Calculated properties

calcium silver gold antimonide Ca2AgAuSb2 (Pm, #6) by r2SCAN+rVV10 → electrons per atom (filled shells, Ag 4d) 9.9, band centre from the Fermi level (filled shells, Ag 4d) -5.83 eV, electrons per atom (filled shells, Au 5d) 9.8, band centre from the Fermi level (filled shells, Au 5d) -5.40 eV, electrons per atom (filled shells, Sb 5s) 1.8, band centre from the Fermi level (filled shells, Sb 5s) -9.89 eV
intermetallic NiPd12Au6 (R-3, #148) by r2SCAN → states at the Fermi level per eV per atom of its element (Ni 3d) 0.54, states at the Fermi level per eV per atom of its element (Pd 4d) 0.91, states at the Fermi level per eV per atom of its element (Au 5d) 0.18